| crystal | space group | case | method | remark | result |
|---|---|---|---|---|---|
| clean Ru(0001) surface | - | reaction HfCp(NMe2)3 → Hf(C5H5)(NMe2)2* + NMe2* (HfCp(NMe2)3 = (cyclopentadienyl)tris(dimethylamido)hafnium) at a full inhibitor layer of 1,2,4-triazole (bound by triazole → C2H3N3*; 3.8 per nm²), in-plane cell area 1.57 nm², pressure of the gas 10 Pa | transition-state theory on optB88-vdW//r2SCAN+rVV10 | not checked against measurements; a structure isn't fully relaxed; from a constrained structure, not a true saddle; the final products' energy is unknown; the inhibitors move aside, over an unknown barrier; with estimated vibrations | log10 of the net rate per site in s⁻¹, ignoring competing reactions (150 °C) -29.0; log10 of the net rate per site in s⁻¹, ignoring competing reactions (250 °C) -24.8; log10 of the net rate per site in s⁻¹, ignoring competing reactions (350 °C) -21.9 |
| amorphous Al₂O₃ film surface carrying 7.2 fluorine atoms per nm² | - | ligand transfer F* + Hhfac → hfac* + HF, which hands hfac to a top Al atom (originally bonded to 2 O and 2 F), 1.11 nm² slab cell | HSE06-D3(BJ)//r2SCAN+rVV10 | not checked against measurements; one patch of a glass that a learned potential made; the surface is metastable, as it has a lower form | adsorption energy before reaction (negative if bound) -1.26 eV; reaction energy (from the separated reactants to the separated products) -0.30 eV; reaction energy (from the separated reactants to the adsorbed products, before desorption) -0.53 eV; desorption energy of the gaseous product 0.23 eV; reaction energy (from the separated reactants to the separated products, in the surface's lowest form found) -0.55 eV |
| the product complex of the gas-phase protolysis Ru(EtCp)(dmpd) + HI → Ru(EtCp)I + Hdmpd | - | singlet; Hdmpd: 2,4-dimethyl-1,3-pentadiene, dmpd: 2,4-dimethylpentadienyl | PW6B95-D3(BJ)//ωB97X-D3(BJ) | not checked against measurements | enthalpy at 298 K relative to the separated reactants -99.7 kJ/mol |
| V_O near the orthorhombic Hf₀.₅Zr₀.₅O₂(100)/amorphous SiO₂ interface | - | 3.0 Å into the amorphous SiO2 from interface 1, at a site bonded to 2 Si, Fermi level at the VBM of orthorhombic Hf0.5Zr0.5O2, against O2 molecules | HISS | one site in one model; not checked against measurements | formation energy (charge +2) -0.17 eV; formation energy (charge +1) 3.33 eV; formation energy (charge 0) 5.83 eV |
| gallium antimonide (GaSb) | F4̄3m | APB on (110), stretched by 3% perpendicular to the plane, with the work term for that constant stress included | PBEsol on r2SCAN geometries | not checked against measurements | fault energy 166 mJ/m² |
| manganese cluster containing 4 atoms, supported on tungsten(110) | - | most stable cluster geometry obtained, surface reaction not included | r2SCAN+rVV10 | this method missed its lab check | binding energy per atom against isolated adatoms (positive if bound) 0.19 eV; energy to detach one atom as an isolated adatom 0.32 eV; binding energy per atom against free atoms (positive if bound) 3.70 eV; energy to split into adsorbed clusters of 2 and 2 atoms 0.45 eV |
| freestanding (111)-oriented HfO₂ thin film 5 cation layers thick, cut from the ferroelectric orthorhombic Pca2_1 phase | - | Ps along c, 1 × (F⁻ on the + face, H⁺ on the − face) adsorbed per cell of area 45 Å² | r2SCAN+rVV10 | not checked against measurements | surface stress along the cell's 7.11 Å edge (positive if tensile) 4.18 N/m; surface stress perpendicular to the cell's 7.11 Å edge (positive if tensile) 3.16 N/m; magnitude of the shear surface stress along the cell's 7.11 Å edge 0.01 N/m |
| amorphous SiO₂ with 4.1 OH/nm² | - | band of the O-H stretch of hydrogen-bonded OH bonded to Si (the 2nd highest in wavenumber of 3 such; one mode per cell) at the reacting site before the step O-H* + HfCl4 → O-HfCl3* + HCl, 1.5 nm² per periodic cell | PBEsol | not checked against measurements; one small patch, and a learned potential made the glass | infrared intensity (per cell, field normal to the surface) 1.9 km/mol |
| gaseous ClO2 | - | name: chlorine dioxide | CCSD(T)//ωB97X-D3(BJ) | not checked against measurements | vertical ionization energy 10.40 eV; adiabatic ionization energy 10.34 eV; vertical electron affinity 1.67 eV; anion vertical detachment energy 2.35 eV |
| calcium silicide (CaSi) | Cmcm | Siᵢ | r2SCAN | not checked against measurements; uses lower magnetic states in which it wasn't relaxed | effective formation energy (stoichiometric crystal at 300 °C) 2.56 eV |
| substitutional N at the O site in a-InGaZnO with In:Ga:Zn = 2:1:3 | - | relative to half a molecule each of N₂ and O₂, electron chemical potential at the CBM, O site with original nearest neighbours Zn at 1.94, 1.97 Å and In at 2.12, 2.27 Å | HSE06 | a learned potential made the glass; not checked against measurements, and a related check on crystals missed; a single hole may be bound too weakly; one site in one model | formation energy (charge 0) 4.87 eV |
| hexagonal wurtzite Zn₀.₆₇Mg₀.₃₃O having Li on 4.17% of its cation sites and compensating vacancies on 2.08% of its O sites | - | zero stress, one Zn₃₀Mg₁₆Li₂O₄₇ special quasirandom structure (SQS), single-domain | LDA | the same calculation in r2SCAN+rVV10 missed its lab check | piezoelectric constant d33 17.0 pm/V; piezoelectric constant d31 -7.7 pm/V; piezoelectric constant d15 -11.7 pm/V; piezoelectric constant d33,f of a clamped film (along c) 8.14 pm/V |
| MoSSe/MoSe₂ bilayer (AbA CaC stacking, top layer ordered S-Mo-Se from the interface outward) | - | site letters run upward, cations lowercase and anions uppercase, layers constrained to equal in-plane lattice constants | HSE06-D3(BJ) on r2SCAN+rVV10 geometries | not checked against measurements | electrostatic potential step (vacuum above minus below) 759.3 mV |
| TaN(001)–amorphous Al₂O₃–TaN(001) junction with O added at an areal density of 4.8 nm⁻² | - | model's 26 N atoms bonded to five Ta in the electrode in a stack | PBEsol on r2SCAN geometries | atoms' shifts narrowly missed their lab check; one small model of the interface; the stack has a lower, rebuilt form | mean initial-state N 1s binding-energy shift (relative to the mean line inside the electrode) -0.54 eV; lowest initial-state N 1s binding-energy shift (relative to the mean line inside the electrode) -0.80 eV; highest initial-state N 1s binding-energy shift (relative to the mean line inside the electrode) -0.17 eV |
| the gas-phase reaction Cd(OEt)2 → Cd(OH)(OEt) + C2H4 | - | - | ωB97M-V//PBE0-D3(BJ) | not checked against measurements | reaction enthalpy at 298 K 50.8 kJ/mol; Gibbs energy of reaction at 298 K and 1 bar 1 kJ/mol; Gibbs energy of reaction at 500 K and 1 bar -35 kJ/mol; Gibbs energy of reaction at 700 K and 1 bar -71 kJ/mol |
| wurtzite AlN co-doped with Mg (8.33% of cation sites) and Ge (8.33% of cation sites) | - | zero stress, one Al₄₀Mg₄Ge₄N₄₈ special quasirandom structure (SQS), single-domain | HSE06 | not checked against measurements | piezoelectric constant e33 1.47 C/m²; piezoelectric constant e31 -0.58 C/m²; piezoelectric constant e15 -0.33 C/m²; piezoelectric constant e31,f of a clamped film -1.02 C/m² |